Computed values

According to r2SCAN+rVV10, InSbSe2Te in P3m1 has a volume of 28.2 Å^3/atom.

According to rev-vdW-DF2, InGa3P4 in P3m1 (-2% biaxial strain in the (10-10) plane) has a volume of 21.2 Å^3/atom.